With BEEF-vdW, we obtain for O2SiV [#166] (remark: doubtful: it includes the strain energy of another functional's geometry) a ΔEf of -1.64 eV/atom.